transition-state theory on PBEsol run on Cu adatom on a pseudomorphic monolayer of Ir on Cu(111) (remark: not checked against measurements; probably depends on the cell's size; the added element's arrangement is assumed; the prefactor is assumed, and may be tenfold off) finished: k_hop per path along the easiest direction (T = 25 °C) = 1e+10 s⁻¹, k_hop per path along the easiest direction (T = 100 °C) = 4.7e+10 s⁻¹
transition-state theory on PBEsol with r2SCAN+rVV10's prefactor run on single Sb adatom on the Al(100) surface (remark: the same calculation in r2SCAN+rVV10 missed its lab check on barriers) finished: k_hop per path along the easiest direction (T = 25 °C) = 5.2 s⁻¹, k_hop per path along the easiest direction (T = 100 °C) = 1100 s⁻¹, k_hop per path along the easiest direction (T = 250 °C) = 490000 s⁻¹, k_hop per path along the easiest direction (T = 400 °C) = 1.4e+07 s⁻¹
transition-state theory on RPBE with r2SCAN+rVV10's prefactor run on single In adatom on the Ag(111) surface (remark: the same calculation in r2SCAN+rVV10 missed its lab check on barriers; only a scale, as the barrier is under 3 kT) finished: k_hop per path along the easiest direction (T = 25 °C) = 3.7e+11 s⁻¹, k_hop per path along the easiest direction (T = 100 °C) = 4.3e+11 s⁻¹, k_hop per path along the easiest direction (T = 250 °C) = 5.2e+11 s⁻¹, k_hop per path along the easiest direction (T = 400 °C) = 5.7e+11 s⁻¹
transition-state theory on RPBE with r2SCAN+rVV10's prefactor run on single Os adatom on the Pt(111) surface (remark: the same calculation in r2SCAN+rVV10 missed its lab check on barriers) finished: k_hop per path along the easiest direction (T = 25 °C) = 2.4e+06 s⁻¹, k_hop per path along the easiest direction (T = 100 °C) = 4.1e+07 s⁻¹, k_hop per path along the easiest direction (T = 250 °C) = 1e+09 s⁻¹, k_hop per path along the easiest direction (T = 400 °C) = 6e+09 s⁻¹
transition-state theory on PBEsol run on isolated Mn adatom on Rh(111) under 3% biaxial tensile strain (remark: not checked against measurements; only a scale, as the barrier is under 3 kT) finished: k_hop per path along the easiest direction (T = 400 °C) = 1.4e+11 s⁻¹
transition-state theory on RPBE with r2SCAN+rVV10's prefactor run on single O adatom on the W(100) surface (remark: the same calculation in r2SCAN+rVV10 missed its lab check on barriers) finished: k_hop per path along the easiest direction (T = 25 °C) = 23000 s⁻¹, k_hop per path along the easiest direction (T = 100 °C) = 1.4e+06 s⁻¹, k_hop per path along the easiest direction (T = 250 °C) = 1.4e+08 s⁻¹, k_hop per path along the easiest direction (T = 400 °C) = 1.8e+09 s⁻¹